Computed values

r2SCAN run on SrY2Ag2Al7 [R-3m] finished: EFG V_zz (Sr) = 3.35 ×10²¹ V/m², Sr-site field-gradient asymmetry parameter = 0.00, unsigned quadrupole coupling constant (QCC) of Sr = 24.7 MHz, highest Sr NQR frequency = 4.12 MHz, EFG V_zz (Y) = 2.44 ×10²¹ V/m², Y-site field-gradient asymmetry parameter = 0.00
r2SCAN run on Zn₂CuRh₅B₂ [P4/mbm] finished: EFG V_zz (Cu) = -0.64 ×10²¹ V/m², Cu-site field-gradient asymmetry parameter = 0.00, unsigned quadrupole coupling constant (QCC) of Cu = 3.38 MHz, highest Cu NQR frequency = 1.69 MHz, EFG V_zz (Zn) = -1.33 ×10²¹ V/m², Zn-site field-gradient asymmetry parameter = 0.63